r2SCAN+rVV10 predicts that CoCp2 adsorbed on hydroxylated rutile SnO2(110), with 4.7 terminal OH and 4.7 bridging OH per nm² (molecular adsorption, coverage 0.78 nm⁻²) (remark: a self-trapped state could be lower; the gap nearly closes, so it's sensitive to the cell and method) has a change in nonlocal dispersion energy on adsorption of -0.54 eV.

r2SCAN+rVV10 gives HBr on a distorted clean cubic TaN(100) surface (coverage 0.65 per nm², reacted: split into Br (on Ta) and H (on Ta), 1 Br-H bond opened) (remark: the thin slab distorts; the surface is metastable, as it has a lower form) a change in nonlocal dispersion energy on adsorption of -0.18 eV.